Computed values

[r2SCAN] Ni6Ge6P [Pmn21]: theoretical density = 7.49 g/cc, signed distance to the hull of all other phases (positive above) = 46 meV/atom, atomisation energy per atom = 4.42 eV atom⁻¹, N(EF) = 0.31 per eV per atom
[r2SCAN] PaCu3Se4 [P-43m]: theoretical density = 6.07 g/cc, signed distance to the hull of all other phases (positive above) = 264 meV/atom, atomisation energy per atom = 4.02 eV atom⁻¹
[r2SCAN] InCuIr2Hf3Sb2 [Imm2]: theoretical density = 12.05 g/cc, signed distance to the hull of all other phases (positive above) = 28 meV/atom, atomisation energy per atom = 5.72 eV atom⁻¹
[r2SCAN] Zn3Cu18Pt10Ca [P4/mmm]: theoretical density = 12.97 g/cc, signed distance to the hull of all other phases (positive above) = 102 meV/atom, atomisation energy per atom = 4.39 eV atom⁻¹, N(EF) = 0.34 per eV per atom
[r2SCAN+rVV10] Bi2S [P-3m1]: theoretical density = 8.31 g/cc, atomisation energy per atom = 2.93 eV atom⁻¹, N(EF) = 0.094 per eV per atom
[HSEsol] AlZn8Cu15PbSi7Te32 [P1]: theoretical density = 5.80 g/cc
[r2SCAN] PtPa [Pm-3m]: theoretical density = 16.50 g/cc, signed distance to the hull of all other phases (positive above) = 238 meV/atom, atomisation energy per atom = 6.76 eV atom⁻¹, N(EF) = 1.60 per eV per atom
[r2SCAN] TiHf3O6 [Cmm2]: theoretical density = 10.64 g/cc, atomisation energy per atom = 7.36 eV atom⁻¹, N(EF) = 0.034 per eV per atom
[r2SCAN] Sc2Si2O7 (scandium disilicate) [P43212]: theoretical density = 3.64 g/cc, signed distance to the hull of all other phases (positive above) = 26 meV/atom, atomisation energy per atom = 6.80 eV atom⁻¹; vs observed: Sc2Si2O7 (thortveitite, C2/m): density 3.3 g/cm³
[r2SCAN] CuSi17As3 [Pm]: theoretical density = 2.92 g/cc, signed distance to the hull of all other phases (positive above) = 68 meV/atom, atomisation energy per atom = 4.35 eV atom⁻¹, N(EF) = 0.01 per eV per atom
[r2SCAN] AlMg2B2 [Cmmm]: theoretical density = 2.50 g/cc, signed distance to the hull of all other phases (positive above) = 111 meV/atom, atomisation energy per atom = 3.88 eV atom⁻¹, N(EF) = 0.24 per eV per atom
[r2SCAN] ZnAl4P2Se4 [C222]: theoretical density = 3.65 g/cc, signed distance to the hull of all other phases (positive above) = 5 meV/atom, atomisation energy per atom = 3.87 eV atom⁻¹